Calculated properties

Crystal & Functional & Remark & Shortest adatom–Ti bond length at the saddle point of the hop with the lowest activation energy [angstrom] & Height h at the TS of the most favorable hop, above the top atom of the clean surface [angstrom] & abs(m$_{s}$) of the adatom from Hirshfeld partitioning, saddle point of the lowest-barrier hop [μ_B] \\
\hline
individual Pd atom on the (0001) surface of Ti & DFT (PBEsol) & the program warned about an electronic state & 2.46 & 1.81 & 0.01 \\